Simulation summary

[PET-MAD-S 1.6 (machine-learned potential)] orthorhombic ordered Hf2.5Ti1.5Zn [Amm2]: formation energy per atom = -0.05 eV/atom
[HSE06] rhombohedral PdAuBi6 (11-20) [R-3], thickness t = 7.0 Å: DOS near E_F (about ±0.2 eV) = 0.236 states/eV per atom
[PBEsol+DMFT] B20 FeGe [P213]: largest lasting magnetic moment of any d shell in the paramagnetic regime = 0.862 μ_B, maximum instantaneous local moment of a d shell = 1.895 μ_B
[r²SCAN+rVV10] trigonal Pt2AuZn7 [P3m1], Co dopant on a Pt site (8-fold site), on 1 of 6 sublattice sites (remark: doubtful): substitutional energy = 2.54 eV
[SCAN] monoclinic Si2CN4 [Pc], Mg dopant on a Si site, on 1 of 8 sublattice sites: net spin magnetization integrated over the cell = 2 μ_B, largest single-site spin moment (m_max) = 0.340 μ_B
[AM05] cubic ZnPbSi [F-43m]: calculated bandgap energy = 0.00 eV
[r²SCAN] monoclinic Sr2Cu2In2Se5S [Cm]: SrCuInS3–SrCuInSe3 mixing energy (Cmcm endmembers as reference) = 4.503 meV atom⁻¹
[r²SCAN] gillardite (H6Cu3NiO6Cl2): calculated maximum bandgap in the neighbourhood of the Fermi energy = 0.919 eV, calculated occupied-unoccupied gap = 0.919 eV
[HISS] NiO2, N dopant on an O site in a sheet, on 1 of 24 sublattice sites (remark: doubtful: the cell isn't fully relaxed): calculated maximum bandgap in the neighbourhood of the Fermi energy = 2.901 eV, calculated occupied-unoccupied gap = 2.901 eV, net spin magnetization integrated over the cell = 1 μ_B, largest single-site spin moment (m_max) = 0.718 μ_B
[PBEsol] orthorhombic CePt (110) [Cmcm], thickness t = 7.2 Å: DOS near E_F (about ±0.2 eV) = 4.043 states/eV per atom, spin polarization P close to the Fermi level = 64.51 %, largest single-site spin moment (m_max) = 0.937 μ_B
[PET-OMat-S (machine-learned potential)] trigonal Ag2Cu5Al5 [P3m1]: single-crystal elastic constant C44 = 25.80 GPa, isotropic Poisson ratio (VRH) = 0.369
[r²SCAN] Fe2O3 [R-3c], Br substituting for O, 1 in 24 (remark: doubtful: the cells may be in different spin or electronic states, so their differences needn't come from the stated change): net spin magnetization integrated over the cell = 55 μ_B
[MS0] Pb6Se5Te [P-3m1], (10-10) surface, 11.3 Å film: electron affinity χ = 4.06 eV
[r²SCAN+rVV10] tetragonal SrScSb [I4/mmm], Zr dopant on a Sc site, on 1 of 10 sublattice sites: DOS near E_F (about ±0.4 eV) = 0.983 states/eV per atom
[r²SCAN] Cs2Ba3Cu2Sb2S10 [P-1], Ge substituting for Sb, 1 in 4: lattice parameter a = 7.470 Å, lattice parameter b = 8.975 Å, cell parameter along the c axis = 9.442 Å, average of the 3 shortest interatomic distances from the doping site = 2.315 Å, volumetric strain based on volume per atom = -0.203 %
[AM05] orthorhombic In4Ga3P6As [Imm2], S dopant on a P site (site 6 of 6), on 1 of 12 sublattice sites (remark: doubtful: it includes the strain energy of another functional's geometry): substitutional energy = 0.38 eV
[SevenNet-l3i5 (machine-learned potential)] monoclinic Mg2Cd2ZnS5 [Cm]: bulk modulus B_0 = 56 GPa
[HSE06] monoclinic Sc6Te3SeS2 (010) [C2/m], thickness t = 5.8 Å: E_vac − E_F = 2.97 eV
[optB88-vdW] triclinic Ir3Cu4Al3 [P-1], Ag dopant on a Cu site (next to 4 Al, 4 Cu and 3 Ir), on 1 of 12 sublattice sites: DOS near E_F (about ±0.4 eV) = 0.445 states/eV per atom
[LDA] Rb3TaS2Se2 [Fmm2]: hole effective mass (harmonic mean over directions) = 1.159 m0
[r²SCAN+SOC] Heusler Rh2CuSn (110) [Fm-3m], thickness t = 4.3 Å: calculated bandgap energy = 0.00 eV
[OFR2] rhombohedral NiAg2Al5 [R3m], Au dopant on an Ag site (next to 6 Ag and 6 Al), on 1 of 8 sublattice sites (remark: doubtful: it includes the strain energy of another functional's geometry): substitutional energy = -0.46 eV
[rMS-RPBEl] hexagonal TiTaAlC [P-6m2], S dopant on a C site, on 1 of 8 sublattice sites (remark: doubtful: it includes the strain energy of another functional's geometry): substitutional energy = 1.59 eV
[HISS] HfCoSi [P4/nmm], (100) surface, 9.2 Å film: E_vac − E_F = 3.94 eV
[r²SCAN] monoclinic ordered Ga0.25Al0.75As [Cm], Ge dopant on a Ga site (site 1 of 2), on 1 of 4 sublattice sites: lattice parameter a = 26.31 Å, lattice parameter b = 4.027 Å, cell parameter along the c axis = 6.971 Å, average of the 4 shortest interatomic distances from the doping site = 2.518 Å, volumetric strain based on volume per atom = 0.578 %
[PBEsol] orthorhombic Ag2ZnSnS4 [Pmc21]: calculated bandgap energy = 0.00 eV
[WC] cubic KRbCd2F6 [Fm-3m] (remark: doubtful): hole effective mass (harmonic mean over directions) = 0.972 m0
[r²SCAN] AuSnSb [Pbca], (001) surface, 19.7 Å film: calculated bandgap energy = 0.00 eV
[r²SCAN] Pt4Ni3Sn [I4/mmm], (100) surface, 7.8 Å film (remark: doubtful: the cell isn't fully relaxed): DOS near E_F (about ±0.2 eV) = 0.761 states/eV per atom, spin polarization P close to the Fermi level = -50.18 %, largest single-site spin moment (m_max) = 1.023 μ_B
[MACE-MPA-0 (machine-learned potential)] monoclinic Bi2SO6 (001) [C2/c], thickness t = 3.9 Å: surface formation energy = 0.38 J/m²
[Hartree-Fock] KC [I41/acd], B substituting for C, 1 in 16: net spin magnetization integrated over the cell = 1 μ_B, largest single-site spin moment (m_max) = 0.337 μ_B
[HSE06] orthorhombic Y6PdCu5 (010) [Cmmm], thickness t = 7.3 Å: E_vac − E_F = 3.15 eV